Calculated properties

ZrMoS₄ (Pm) | r2SCAN+D3(BJ) | min. Mo–1NN distance 2.424 Å | longest center-to-vertex distance in the Mo coordination polyhedron 2.454 Å
wolframite-type NiMoO₄ (P2/c) | HSE06 hybrid DFT (remark: not the ground state) | min. Mo–1NN distance 1.770 Å | longest center-to-vertex distance in the Mo coordination polyhedron 2.154 Å
beta′-MoO₃ (P2₁/c) | DFT (PBEsol) | min. Mo–1NN distance 1.730 Å | longest center-to-vertex distance in the Mo coordination polyhedron 2.236 Å